Simulation summary

formula & space group & case & functional & remark & result \\
\hline
half-Heusler HfPtGe & F-43m & - & LDA+SOC & - & harmonic mean of the directional hole effective masses 0.246 m_0 \\
Sc7InN8 & C2/m & +2.25% uniaxial strain along [010], other dimensions held & LDA & - & harmonic mean of the directional hole effective masses 0.382 m_0 \\
ordered Sn$_{0.5}$Ge$_{0.25}$Si$_{0.25}$O$_{2}$ & No. 47 & uniaxial strain ε = -0.8% along [100] & PBE & - & harmonic mean of the directional hole effective masses 1.651 m_0; elastic strain energy 0.716 meV atom⁻¹; applied uniaxial stress (σ > 0 for tension) -2.542 GPa \\
PbAl2HfO6 & P4/mmm & - & r²SCAN+rVV10 & - & harmonic mean of the directional hole effective masses 0.474 m_0; Voigt–Reuss–Hill shear modulus 137.8 GPa; modulus of elasticity (Hill average) 342.2 GPa; second-order elastic constant C$_{11}$ 379.8 GPa; second-order elastic constant C$_{12}$ 167.9 GPa \\
ScInSi2O7 & C2/c & - & mBJ & - & harmonic mean of the directional hole effective masses 3.443 m_0 \\
ordered In$_{0.5}$Ga$_{0.5}$N & No. 8 & - & r²SCAN+D3(BJ) & - & harmonic mean of the directional hole effective masses 0.259 m_0 \\
hexagonal MgCsCl$_{3}$ & No. 194 & uniaxial strain ε = +0.75% along [0001] & PBEsol & - & harmonic mean of the directional hole effective masses 2.292 m_0 \\
Al$_{2}$Ga$_{3}$InP$_{6}$ & No. 115 & - & PBEsol & - & harmonic mean of the directional hole effective masses 0.256 m_0; Voigt–Reuss–Hill shear modulus 46.03 GPa; modulus of elasticity (Hill average) 116.3 GPa; second-order elastic constant C$_{11}$ 152.7 GPa; second-order elastic constant C$_{12}$ 32.48 GPa \\
ordered AlP$_{0.6}$As$_{0.4}$ & No. 160 & at the lattice parameters of Ga$_{5}$P$_{3}$As$_{2}$ & vdW-DF-C09 & - & harmonic mean of the directional hole effective masses 0.353 m_0 \\
ordered Ge$_{0.5}$Si$_{0.5}$O$_{2}$ & No. 186 & - & PBEsol & doubtful & harmonic mean of the directional hole effective masses 1.807 m_0 \\
ordered Ge$_{1.5}$Si$_{1.5}$N$_{4}$ & No. 166 & - & PBEsol & - & harmonic mean of the directional hole effective masses 0.643 m_0; Voigt–Reuss–Hill shear modulus 209.3 GPa; modulus of elasticity (Hill average) 499.7 GPa; second-order elastic constant C$_{11}$ 592.7 GPa; second-order elastic constant C$_{12}$ 136.0 GPa \\
CdPO$_{3}$ & No. 146 & uniaxial strain ε = +2.4% along [0001] & PBE & doubtful & harmonic mean of the directional hole effective masses 5.629 m_0 \\